At the DD-r²SCAN level, the tantalum-hydrogen pair (Ta$_{\mathrm{Zr}}$–H$_{\mathrm{i}}$) in monoclinic ZrO$_2$ (in its lowest form at each charge) (remark: not checked against measurements) shows a P$_{min}$ (q = 0), lowest principal value of the elastic dipole tensor P$_{ij}$ (P > 0 for expansion) of -6.2 eV, a middle principal value of the elastic dipole tensor P$_{ij}$ at q = 0 (positive = expands the crystal) of -2.6 eV and an elastic dipole tensor, max. principal value (q = 0, > 0 for expansion) of -1.3 eV.

According to DFT (r2SCAN), the lanthanum-zinc pair (La$_{\mathrm{Al}}$–Zn$_{\mathrm{Al}}$) in corundum (Al$_2$O$_3$) (in its lowest form at each charge) (remark: not checked against measurements) has a lowest of the three principal elastic dipole components, charge -1, Fermi level pinned to the VBM (positive = lattice dilation) of 18.4 eV, an intermediate principal component of the defect elastic dipole in charge state -1, Fermi energy at the valence-band maximum, positive for a defect that expands the host of 44.8 eV and a P$_{max}$(q = -1, E$_F$ = E$_{VBM}$), largest eigenvalue of the elastic dipole tensor (positive = expansion) of 48.7 eV.

According to DD-r²SCAN, Au on Si's site next to N on Si's site in diamond cubic Si [Fd-3m] (in its lowest form at each charge) has a lowest of the three principal elastic dipole components, charge -1, Fermi level pinned to the VBM (positive = lattice dilation) of -18.4 eV, an intermediate principal component of the defect elastic dipole in charge state -1, Fermi energy at the valence-band maximum, positive for a defect that expands the host of -9.7 eV and a P$_{max}$(q = -1, E$_F$ = E$_{VBM}$), largest eigenvalue of the elastic dipole tensor (positive = expansion) of -4.8 eV.

According to DD-r²SCAN, the iron-magnesium pair (Fe$_{\mathrm{Ga}}$–Mg$_{\mathrm{Ga}}$) in beta-Ga$_2$O$_3$ (in its lowest form at each charge) (remark: the supercell may bias an open shell's anisotropy; not checked against measurements) has a lowest of the three principal elastic dipole components, charge +1, Fermi level pinned to the VBM (positive = lattice dilation) of -1.5 eV, an intermediate principal component of the defect elastic dipole in charge state +1, Fermi energy at the valence-band maximum, positive for a defect that expands the host of -0.4 eV and a P$_{max}$(q = +1, E$_F$ = E$_{VBM}$), largest eigenvalue of the elastic dipole tensor (positive = expansion) of 0.3 eV.

According to DD-r²SCAN, the beryllium-magnesium pair (Be$_{\mathrm{Si}}$–Mg$_{\mathrm{Si}}$) in 4H-SiC (in its lowest form at each charge) (remark: the spin is unsure; not checked against measurements) has a lowest of the three principal elastic dipole components, charge -1, Fermi level pinned to the VBM (positive = lattice dilation) of 0.5 eV, an intermediate principal component of the defect elastic dipole in charge state -1, Fermi energy at the valence-band maximum, positive for a defect that expands the host of 9.4 eV and a P$_{max}$(q = -1, E$_F$ = E$_{VBM}$), largest eigenvalue of the elastic dipole tensor (positive = expansion) of 18.8 eV.

At the hybrid DFT (HSE06) level, the hafnium-nitrogen pair (Hf$_{\mathrm{Si}}$–N$_{\mathrm{O}}$) in alpha-quartz SiO$_2$ (in its lowest form at each charge) (remark: the pair may not be bound; the supercell may bias an open shell's anisotropy; not checked against measurements) shows a P$_{min}$ (q = 0), lowest principal value of the elastic dipole tensor P$_{ij}$ (P > 0 for expansion) of 0.3 eV, a middle principal value of the elastic dipole tensor P$_{ij}$ at q = 0 (positive = expands the crystal) of 4.4 eV and an elastic dipole tensor, max. principal value (q = 0, > 0 for expansion) of 10.7 eV.

According to HSEsol, the fluorine-indium pair (F$_{\mathrm{O}}$–In$_{\mathrm{Hf}}$) in monoclinic HfO$_2$ (in its lowest form at each charge) (remark: not checked against measurements) has a lowest of the three principal elastic dipole components, charge -2, Fermi level pinned to the VBM (positive = lattice dilation) of 4.9 eV, an intermediate principal component of the defect elastic dipole in charge state -2, Fermi energy at the valence-band maximum, positive for a defect that expands the host of 10.4 eV and a P$_{max}$(q = -2, E$_F$ = E$_{VBM}$), largest eigenvalue of the elastic dipole tensor (positive = expansion) of 16.4 eV.

At the DD-r²SCAN level, the scandium-yttrium pair (Sc$_{\mathrm{Al}}$–Y$_{\mathrm{Al}}$) in AlN (in its lowest form at each charge) (remark: not checked against measurements) shows a P$_{min}$ (q = 0), lowest principal value of the elastic dipole tensor P$_{ij}$ (P > 0 for expansion) of 18.7 eV, a middle principal value of the elastic dipole tensor P$_{ij}$ at q = 0 (positive = expands the crystal) of 31.1 eV and an elastic dipole tensor, max. principal value (q = 0, > 0 for expansion) of 31.8 eV.